Simulation summary

- cubic technetium trioxide in #221: r²SCAN density 4.66 g/cm³, cohesive energy 5.14 eV/atom, states at Fermi level 0.239 per eV per atom
- trigonal Nb5Hf(01-12) slab in #164: r²SCAN+rVV10 work function 3.7 eV
- rhombohedral In2CsSbAs in #166: r²SCAN+rVV10 energy of formation -0.4 eV per atom
- monoclinic VSnMgO3F3 in #14: r²SCAN shear modulus 71 GPa, Young's modulus 183 GPa
- hexagonal tungsten(VI) oxide in #173: r²SCAN+U bulk modulus 52 GPa [measured: WO3 (P21/c): bulk modulus 27 GPa]
- Ba2Zn5O7 in Pmn21: r²SCAN static permittivity 14
- rhombohedral LaCsS2 in #166: HSE06 calculated least direct gap 3.53 eV, calculated band gap with spin-orbit coupling 3.27 eV
- orthorhombic ZnB2Se4 in #50: r²SCAN+rVV10 shear modulus 12 GPa, Young's modulus 31 GPa
- rhombohedral WSc6O12 in #148: HSE06 calculated band gap 4.8 eV
- rhombohedral MnPb2TeO6 in #146: r²SCAN+U largest atomic moment 4.18 μB, magnetisation 0.00 T, lead of parallel spins over the best other order -26 meV per magnetic atom
- Na4Pb2Sb2IBr in R3m, (10-14) surface: r²SCAN+rVV10 surface energy 0.4 J/m²
- rhombohedral TaGa6Sr6LiO18 in #148: r²SCAN bulk modulus 51 GPa
- BeCP2 in I-42d, temperature: 300: HSE06 lattice thermal conductivity along c at 300 K by the Boltzmann equation in HSE06 187.09 W/(m K)
- 2H-niobium diselenide in #194: r²SCAN (remark: the magnetic order is undecided) net moment 0.3 μB per atom
- rhombohedral germanium selenide: HSE06 with spin-orbit coupling excess of the least direct gap over the band gap by HSE06 with spin-orbit coupling 0.09 eV, narrowing of HSE06's band gap by spin-orbit coupling 0.06 eV
- orthorhombic Sc3O4 in #65: r²SCAN width of the clear window above the lowest plasmon 2.95 eV, width of the hyperbolic range of photon energy 0.65 eV, chroma C* 59, lightness L* 49, redness a* 38, yellowness b* 44
- Ba3Au4Al4 in Immm, (100) surface: r²SCAN surface energy 0.8 J/m²
- orthorhombic Ag5Pt2H4 in #65: r²SCAN+D4 density 11.26 g/cm³, energy above competing phases 41 meV/atom, states at Fermi level 0.16 per eV per atom
- triclinic copper tungstate in #2: r²SCAN+U density 6.15 g/cm³, energy above competing phases 56 meV/atom [measured: CuWO4 (distorted wolframite, P-1): density 7.79 g/cm³ (single crystal, X-ray density, X-ray diffraction)]
- rhombohedral PbGeTe2(11-20) slab in #160: r²SCAN surface energy 0.3 J/m²
- monoclinic Ti2LaCaO5N in #7: r²SCAN energy of formation -3.2 eV per atom
- hexagonal Al9Cu2Co3 in #194, spin-orbit: if heavy: r²SCAN phonon-limited resistivity at 300 K along the best direction in r2SCAN, with any correction for spin-orbit coupling 19.08 μΩ cm, ratio of the highest to the lowest resistivity by direction in r2SCAN, with any correction for spin-orbit coupling 2.51, phonon-limited resistivity at 77 K by Ziman's formula in r2SCAN, with any correction for spin-orbit coupling 2.46 μΩ cm, rise of the phonon-limited resistivity with temperature at 300 K in r2SCAN, with any correction for spin-orbit coupling 0.396 % per K, Drude lifetime of the electrons at 300 K in r2SCAN, with any correction for spin-orbit coupling 31.5 fs, plasma energy in r2SCAN 2.55 eV
- hexagonal SnMg6Ca3GeSi3 in #173: r²SCAN bulk modulus 54 GPa
- rhombohedral LiGe3As3 in #160: r²SCAN+rVV10 ratio of the second-greatest to the greatest of the three principal plasma energies 1, share of sunlight that a flat surface absorbs 52 %, transmittance of daylight through a film 10 nm thick 23 %, plasmonic quality −ε1/ε2 at 1064 nm 0.25, reflectance at 1064 nm 59 %, contrast of the reflectance between polarisations at 1064 nm 16 points
- hexagonal Ir4Li5F in #194: r²SCAN+rVV10 density 11.36 g/cm³, energy above competing phases 37 meV/atom, cohesive energy 4.72 eV/atom, states at Fermi level 0.43 per eV per atom
- Hf2BeB3 in Pmm2: r²SCAN density 10.49 g/cm³, energy above competing phases 12 meV/atom, cohesive energy 6.73 eV/atom, states at Fermi level 0.22 per eV per atom
- tetragonal CuZrHf(116) slab in #129: r²SCAN surface energy 2.0 J/m²
- orthorhombic neodymium diantimonide in #64: r²SCAN+rVV10 shear modulus 33 GPa, Young's modulus 84 GPa
- cubic OsBa2O6 in #225: r²SCAN energy of formation -2.1 eV per atom
- orthorhombic Cu5Te4 in #25: r²SCAN bulk modulus 18 GPa
- hexagonal Hf2ScN3 in #186: r²SCAN density 10.67 g/cm³, energy above competing phases 2 meV/atom, cohesive energy 7.23 eV/atom, states at Fermi level 0.14 per eV per atom
- hexagonal GaPd2NiTe2 in #194: r²SCAN resistivity at 300 K of a square wire 8 nm wide in r2SCAN 33.2 μΩ cm